Calculated properties

Compound	Symmetry	Functional	E_onset (direct absorption, α = 1/μm) [eV]	Calculated onset energy in excess of the band gap E_g [eV]	E_onset (direct absorption, α = 10/μm) [eV]	Direct absorption coefficient at 589 nm [per μm]	Maximum theoretical PV efficiency for a 0.5-micrometer-thick absorber (direct absorption only) [%]
TiKRbCl6	P312	r2SCAN+rVV10 shifted to the HSE06 gap	3.70	0.02	3.73	0.00	0.5